When the neutral F interstitial in cubic K2SiH6 (space group Fm-3m) (36-atom supercell, elemental reference states) is calculated with HSE06 hybrid DFT, the E_form is -3.2 eV. We ran PBEsol+DMFT on the (100) surface of CoNi2Cu (space group I4/mmm) (5.2 Å film) and found that its maximum dynamically screened moment of a d shell in the paramagnetic state is 1.763 μ_B and its largest instantaneous d-shell magnetic moment is 1.907 μ_B. When a Se dopant on an O site in trigonal SrBi2O6 (space group P-31m) (sublattice concentration 1/18) is calculated with BLYP (remark: doubtful: it includes the strain energy of another functional's geometry), the substitution energy is 2.2 eV. We ran r2SCAN meta-GGA on a neutral vacant Ti site in hexagonal Ti2SnN (space group P63/mmc) (32-atom host supercell) and found that its average displacement of first-nearest-neighbor atoms away from the defect site is 0.087 angstrom and its maximum displacement of a host atom from its unrelaxed position is 0.114 angstrom.